DFT results

* tetragonal Nb14MoRh in P4/mmm, W at the Nb position (W_Nb) (site 1 of 5), substituted fraction x = 1/28: BEEF-vdW (remark: doubtful: it includes the strain energy of another functional's geometry) substitution energy 0.0 eV
* tetragonal HfRh4Zn2Si in P4/mmm, Al at the Si position (Al_Si), substituted fraction x = 1/4: MACE-MPA-0 (machine-learned potential) substitution energy -0.6 eV
* monoclinic Zr2Ni2Si3 in P21/m, Ti at the Zr position (Ti_Zr) (9-fold site), substituted fraction x = 1/8: r2SCAN+SOC substitution energy 1.0 eV
* In3GaS4Te2 in Cm, N substituting for S (site 4 of 4), 1 in 12: r2SCAN substitution energy 3.1 eV